## ZrRh₂Ag in P4/mmm, No. 123
PET-OMat-S (machine-learned potential) results
lowest optical phonon frequency at Γ (imaginary shown as negative): 118.8 1/cm

## divanadium pentasulfide in P2₁/m, No. 11, -0.5% biaxial strain in the (001) plane
rVV10 results
lowest optical phonon frequency at Γ (imaginary shown as negative): 67.96 1/cm

## CaInP in P3m1, No. 156
PET-OMAD-S (machine-learned potential) results
lowest optical phonon frequency at Γ (imaginary shown as negative): 133.4 1/cm

## Cd3S2Se in Immm
r2SCAN results
lowest optical phonon frequency at Γ (imaginary shown as negative): 61.84 1/cm

## AgAuSn₈ in C222, No. 21, +2% biaxial strain in the (100) plane, other dimensions held
PBEsol results
lowest optical phonon frequency at Γ (imaginary shown as negative): 25.37 1/cm

## Cu₃Ag in I4/mmm, No. 139
r2SCAN results
lowest optical phonon frequency at Γ (imaginary shown as negative): 120.1 1/cm

## CaZn₄O₅ in C2/m, No. 12
MACE-MPA-0 (machine-learned potential) results
lowest optical phonon frequency at Γ (imaginary shown as negative): 53.86 1/cm

## BaZnOSe in P3m1, No. 156
PBEsol results
lowest optical phonon frequency at Γ (imaginary shown as negative): 73.20 1/cm
mean electronic dielectric constant ε_∞: 5.746
orientation-averaged phonon thermal conductivity at 300 K: 3.407 W/m-K
in-plane (⊥ c) lattice thermal conductivity at 300 K: 3.732 W/m-K
κ_L along the c axis at 300 K: 2.757 W/m-K
isotropic average of the lattice thermal conductivity tensor at 300 K in the absence of isotopic disorder: 3.437 W/m-K

## TaTiNb₄Si₄ in P4/m, No. 83
HSE06 results
lowest optical phonon frequency at Γ (imaginary shown as negative): 102.6 1/cm

## Al₃NPAs in P3m1, No. 156, at 8 GPa
r2SCAN results
lowest optical phonon frequency at Γ (imaginary shown as negative): 75.52 1/cm

## Fr₂CdH₄ in I4/mmm, No. 139
HSE06 results
remark: doubtful: two programs disagree under PBEsol
lowest optical phonon frequency at Γ (imaginary shown as negative): -188.7 1/cm

## MnNiSi₄ in P4/mmm, No. 123
r2SCAN results
lowest optical phonon frequency at Γ (imaginary shown as negative): 106.0 1/cm

## L21 MnCo₂Al, +1.6% biaxial strain in the (001) plane
HSE12s results
remark: doubtful
lowest optical phonon frequency at Γ (imaginary shown as negative): 165.3 1/cm

## AgHgPO₄ in Pc, No. 7
r2SCAN results
lowest optical phonon frequency at Γ (imaginary shown as negative): 27.64 1/cm
mean electronic dielectric constant ε_∞: 3.567
long-wavelength index of refraction (isotropic average): 1.889

## AlInN₂ in P4̄m2, No. 115, +3% uniaxial strain along [100]
SOGGA11 results
lowest optical phonon frequency at Γ (imaginary shown as negative): 202.4 1/cm

## CsAcOSe in R3m, No. 160
r2SCAN results
lowest optical phonon frequency at Γ (imaginary shown as negative): 44.61 1/cm
mean electronic dielectric constant ε_∞: 4.336
long-wavelength index of refraction (isotropic average): 2.082
birefringence (n_e − n_o): -0.080